At the r2SCAN level, Sc4PdZn3 in P4/mmm shows a calculated band gap Eg of 0.0 eV.
According to HSE06, TaVO4 (tantalum vanadium oxide) in Cmmm has a magnetic moment per atom of 0.0 μB per atom.
According to r2SCAN, HoFeAl5 in P4/mmm (remark: 4f moments left out) has a max. atomic moment of 1.71 μB, a magnetic polarization J of 0.00 T, a modulus of the electron spin polarization P(EF) of 0.00 % and a lowest energy among non-FM spin configurations, referenced to FM of -141 meV per magnetic atom.
At the r2SCAN+U level, dorallcharite (Fe3H6O14S2Tl) shows a shear modulus of 35 GPa and a tensile modulus of 86 GPa.